- In4GeSb2Se (space group I-42m), on the lattice of In4GeSb2Te: CAM-B3LYP calculated minimum vertical band gap 2.002 eV
- CuSnS3 (space group R-3), -2.25% uniaxial strain along [0001]: rVV10 (remark: without LO-TO splitting) highest Γ-point phonon frequency 320 cm⁻¹
- CuAuIn2 (space group P4/mmm), at 10 GPa: HSE06 hybrid DFT min. optical phonon freq. at Γ (imag. as negative) 71.08 cm⁻¹
- MgHf₂Rh (space group P4mm), external pressure of 6 GPa: DFT (PBEsol) average DOS within approximately ±0.2 eV of the Fermi level 0.421 states/eV per atom, ⟨vF⟩ 4.361 10⁵ m/s